According to PBEsol + a Boltzmann size-effect model, orthorhombic CaNiIn4 (space group Cmcm) (averaged over orientations, single crystal with fully diffuse surfaces) (remark: not checked against measurements; its bulk resistivity comes from a calculation that missed its lab check) has a square-wire resistivity at 295 K (5 nm wide) of 47.5 μΩ cm, a square-wire resistivity at 295 K (10 nm wide) of 30.7 μΩ cm, a square-wire resistivity at 295 K (20 nm wide) of 22.2 μΩ cm and a square-wire resistivity at 295 K (50 nm wide) of 17.2 μΩ cm.

According to r2SCAN + a Boltzmann size-effect model, alpha-WB (space group I4_1/amd) ((111) top surface, current in that plane and perpendicular to [1-10], single crystal with fully diffuse surfaces) (remark: not checked against measurements; its bulk resistivity comes from a calculation that missed its lab check) has a square-wire resistivity at 295 K (5 nm wide) of 48.3 μΩ cm, a square-wire resistivity at 295 K (10 nm wide) of 33.0 μΩ cm and a square-wire resistivity at 295 K (20 nm wide) of 25.4 μΩ cm.